formula, case, functional, remark, stable charge state with the Fermi level at the VBM of monoclinic HfO2 [e], lowest-formation-energy charge state for EF at the conduction band edge of m-HfO2 [e]
O vacancy near the interface of m-HfO2(001) on a-SiO2, "2-coordinated site (all Si) in amorphous SiO2, 4.8 Å away from interface 1", r2SCAN, one site in one model; shallow levels aren't counted, 2, 0.00